compound & system & functional & remark & ¹⁷O quadrupole coupling C_Q (eQV_zz/h) [MHz] \\
\hline
amorphous InGaZnO4 (cooled at 270 K/ps) & O atom (bonded to 1 In, 2 Ga and 1 Zn; 3.96 Å from the defect) at interstitial H (charge +1; as a hydroxyl; nearest metals Zn at 2.5 Å, Zn at 2.5 Å, In at 2.7 Å, Ga at 3.0 Å and Ga at 3.0 Å) & LAK on r²SCAN geometries & such values missed their lab check; a learned potential made the glass & 2.04 \\